{"compound": "InGaSSe", "system": "point defect Pb_Ga in a sheet, 1 in 9", "method": "r²SCAN", "net spin moment of the cell [μB]": 1, "largest spin moment on one atom [μB]": 0.119}